DFT results

With PBEsol on r²SCAN geometries, we obtain for a Ge dopant on a N site (Ge$_\text{N}$) in tetragonal Ti$_2$N (P4$_2$/mnm, no. 136) (chemical potentials bounded by the elemental phases or spontaneous vacancy formation, competing compounds not considered) (remark: not checked against measurements) a Ge impurity formation energy in the Ti-rich limit, referenced to bulk Ge of 1.72 eV and a Ge impurity formation energy in the N-rich limit, referenced to bulk Ge of 6.14 eV.
With RPBE on r²SCAN+rVV10 geometries, we obtain for Re adatom on free-standing graphene with a hexavacancy (one six-membered ring missing) whose 6 rim atoms are replaced by O (remark: the same calculation in r2SCAN+rVV10 missed its lab check; a second code binds it more weakly; a lower state that displaces an atom of the sheet isn't counted) an E$_{sheet}$ + E$_{free}$ atom − E$_{sheet}$+atom at the most stable site of 1.30 eV.
Calculations on an O atom (bonded to 1 Ga and 2 Zn; 2.49 Å from the defect) at an O vacancy holding two H (charge 0; as two H on metals; the missing O was bonded to 2 In and 2 Zn; nearest metals In at 2.0 Å, Zn at 2.2 Å, In at 2.3 Å, Zn at 2.5 Å and Zn at 3.5 Å) in low-density amorphous structure of InGaZnO$_4$ at 5.53 grams per cubic centimetre with DFT-r2SCAN (remark: not checked against measurements; a learned potential made the glass; with the core hole its sign may differ) yield an O 1s XPS binding energy shift (initial-state approximation) referenced to the mean of all O sites in the defect-free film of -0.08 eV and an O 1s binding energy shift without final-state effects, relative to the same atom in the absence of the defect of 0.26 eV.
Calculations on the CH$_3$CHCHC_ads → CH$_2$CHCHC_ads + H_ads step on the Ru/Si-terminated surface of CsCl-type RuSi(110) with rev-vdW-DF2 (remark: this method missed its lab check) yield a transition-state energy relative to the adsorbed reactant of 1.01 eV.